First-principles data

Co₂FeGa [P4/mmm, No. 123] / r2SCAN / reflectivity at 450 nm: 64 % / reflectivity at 550 nm: 57 % / reflectivity at 633 nm: 56 % / reflectivity at 650 nm: 56 %
YbIn₂P₂ [R-3m, No. 166] / r2SCAN / reflectivity at 450 nm: 41 % / reflectivity at 550 nm: 34 % / reflectivity at 633 nm: 31 % / reflectivity at 650 nm: 31 %
Mg₂AuZn [P4/mmm, No. 123] / r2SCAN / reflectivity at 450 nm: 85 % / reflectivity at 550 nm: 87 % / reflectivity at 633 nm: 88 % / reflectivity at 650 nm: 88 %
Y3Sc2Ag3 [Immm] / r2SCAN / reflectivity at 450 nm: 46 % / reflectivity at 550 nm: 49 % / reflectivity at 633 nm: 55 % / reflectivity at 650 nm: 54 %
Pd6Cu5Bi [Cmmm] / r2SCAN / reflectivity at 450 nm: 57 % / reflectivity at 550 nm: 61 % / reflectivity at 633 nm: 61 % / reflectivity at 650 nm: 62 %
YZrGa [P4/nmm, No. 129] / r2SCAN / reflectivity at 450 nm: 45 % / reflectivity at 550 nm: 50 % / reflectivity at 633 nm: 54 % / reflectivity at 650 nm: 55 %
Rh₅SnAs [P4/mmm, No. 123] / r2SCAN / reflectivity at 450 nm: 61 % / reflectivity at 550 nm: 63 % / reflectivity at 633 nm: 59 % / reflectivity at 650 nm: 59 %
YPtGe [P-6m2, No. 187] / r2SCAN / reflectivity at 450 nm: 39 % / reflectivity at 550 nm: 52 % / reflectivity at 633 nm: 53 % / reflectivity at 650 nm: 54 %
Hf4AlC2S [P-6m2] / r2SCAN / reflectivity at 450 nm: 41 % / reflectivity at 550 nm: 44 % / reflectivity at 633 nm: 51 % / reflectivity at 650 nm: 52 %
WCr [Pm-3m, No. 221] / r2SCAN / reflectivity at 450 nm: 59 % / reflectivity at 550 nm: 58 % / reflectivity at 633 nm: 57 % / reflectivity at 650 nm: 57 %
Y₃CS₂ [C2/m, No. 12] / r2SCAN / reflectivity at 450 nm: 26 % / reflectivity at 550 nm: 24 % / reflectivity at 633 nm: 17 % / reflectivity at 650 nm: 15 %
Ta₄Nb₃Au₂ [C2/m, No. 12] / r2SCAN / reflectivity at 450 nm: 55 % / reflectivity at 550 nm: 59 % / reflectivity at 633 nm: 62 % / reflectivity at 650 nm: 62 %
Pt₇InSn₂Bi₂ [I4/mmm, No. 139] / r2SCAN / reflectivity at 450 nm: 63 % / reflectivity at 550 nm: 63 % / reflectivity at 633 nm: 63 % / reflectivity at 650 nm: 61 %
Ag₆Al [R-3, No. 148] / r2SCAN / reflectivity at 450 nm: 57 % / reflectivity at 550 nm: 85 % / reflectivity at 633 nm: 91 % / reflectivity at 650 nm: 91 %
V₃Ru [Fm-3m, No. 225] / r2SCAN / reflectivity at 450 nm: 59 % / reflectivity at 550 nm: 62 % / reflectivity at 633 nm: 64 % / reflectivity at 650 nm: 64 %
KZnBi [P6₃/mmc, No. 194] / r2SCAN+rVV10 / reflectivity at 450 nm: 43 % / reflectivity at 550 nm: 41 % / reflectivity at 633 nm: 35 % / reflectivity at 650 nm: 34 %
La₂PdCu₃ [Pmm2, No. 25] / r2SCAN / reflectivity at 450 nm: 50 % / reflectivity at 550 nm: 45 % / reflectivity at 633 nm: 53 % / reflectivity at 650 nm: 58 %
Sr₂Rh₃IrSn₄ [P-4m2, No. 115] / r2SCAN / reflectivity at 450 nm: 46 % / reflectivity at 550 nm: 55 % / reflectivity at 633 nm: 57 % / reflectivity at 650 nm: 60 %
ScRuPdAl [F-43m, No. 216] / r2SCAN / reflectivity at 450 nm: 42 % / reflectivity at 550 nm: 45 % / reflectivity at 633 nm: 47 % / reflectivity at 650 nm: 48 %
Ca₇Pd₂Au₂ [Imm2, No. 44] / r2SCAN / reflectivity at 450 nm: 47 % / reflectivity at 550 nm: 66 % / reflectivity at 633 nm: 71 % / reflectivity at 650 nm: 71 %
Y₃Pt₂AuIn₃ [P-62m, No. 189] / r2SCAN / reflectivity at 450 nm: 49 % / reflectivity at 550 nm: 56 % / reflectivity at 633 nm: 52 % / reflectivity at 650 nm: 51 %
La3Mg2Pd3In [Amm2] / r2SCAN / reflectivity at 450 nm: 43 % / reflectivity at 550 nm: 54 % / reflectivity at 633 nm: 60 % / reflectivity at 650 nm: 61 %
YScIrZn [F-43m] / r2SCAN / reflectivity at 450 nm: 37 % / reflectivity at 550 nm: 32 % / reflectivity at 633 nm: 38 % / reflectivity at 650 nm: 39 %
FeIrGa [P-62m, No. 189] / r2SCAN / reflectivity at 450 nm: 56 % / reflectivity at 550 nm: 54 % / reflectivity at 633 nm: 57 % / reflectivity at 650 nm: 57 %